DFT results

* Nb₂W₅ [C2/m]: MACE-MPA-0 (machine-learned potential) (remark: without LO-TO splitting) highest phonon wavenumber at q = 0 (without LO–TO splitting) 261 1/cm
* CdAg [Pm3̄m]: r2SCAN+rVV10 (remark: without LO-TO splitting) highest phonon wavenumber at q = 0 (without LO–TO splitting) 137 1/cm
* PbTi₂NbO₆ [P4/mmm]: MACE-MPA-0 (machine-learned potential) (remark: without LO-TO splitting) highest phonon wavenumber at q = 0 (without LO–TO splitting) 649 1/cm
* NbTaAl6 [C2/m]: PET-OMAD-S (machine-learned potential) (remark: without LO-TO splitting) highest phonon wavenumber at q = 0 (without LO–TO splitting) 340 1/cm